Compound  System  Functional  Remark  ΔΔE_ads vs. clean surface (positive = weaker binding) [eV]
IrF<sub>6</sub> on CH<sub>3</sub>-precovered Ir(211) (6.4 CH<sub>3</sub>/nm²)  slab cell with a surface area of 1.09 nm²  r2SCAN+rVV10//rev-vdW-DF2  the same calculation in rev-vdW-DF2 missed its lab check on clean surfaces; an adsorbed state may be short-lived; it binds differently on the clean surface  0.49
atomic I adsorbed on Ni/Si-terminated NiSi(111) precovered with 0.6 iPr-dad per nm²  1.54 nm² cell, iPr-dad: 1,4-diisopropyl-1,4-diazabutadiene  RPBE//rev-vdW-DF2  the same calculation in rev-vdW-DF2 missed its lab check on clean surfaces; the clean surface's cell may differ in width  -0.03